Simulation summary

The (111) surface plane of copper(I) oxide (No. 224) (7.3 Å thick) was studied in PBE+D3 (remark: doubtful: it includes the strain energy of another functional's geometry), where its surface energy σ equals 1.10 J m-2.

The (010) surface plane of Ti-Mo compound TiMo₂ (No. 69) (11.4 Å thick) was studied in DFT-PBE, where its surface energy σ equals 2.40 J m-2.

Within DFT-PBEsol, the (110) surface plane of zinc-blende cadmium oxide (10.8 Å thick) is found to have a surface energy σ of 0.81 J m-2. When CdO (Fm-3m) is measured, the mean surface energy is 0.5 J/m² (rough surface enthalpy from heat of dissolution of powder, heat of solution calorimetry).

The (110) surface plane of AgPS₃ (No. 12) (17.0 Å thick) was studied in vdW-DF-cx (remark: doubtful: it includes the strain energy of another functional's geometry), where its surface energy σ equals 0.20 J m-2.

Within DFT (r2SCAN), the (11-20) surface plane of GaAlNAs (No. 156) (3.6 Å thick) is found to have a surface energy σ of 0.13 J m-2.

The (0001) surface plane of δ-Pd₂Al₃ (20.9 Å thick) was studied in DFT-PBEsol (remark: doubtful: it includes the strain energy of another functional's geometry), where its surface energy σ equals 1.58 J m-2.

The (11-20) surface plane of YNaOS (No. 156) (6.4 Å thick) was studied in DFT-PBE (remark: doubtful: it includes the strain energy of another functional's geometry), where its surface energy σ equals 0.43 J m-2.

Within DFT (LDA), the (001) surface plane of NaCl-type thorium monoantimonide (18.9 Å thick) (remark: doubtful: it includes the strain energy of another functional's geometry) is found to have a surface energy σ of 0.80 J m-2.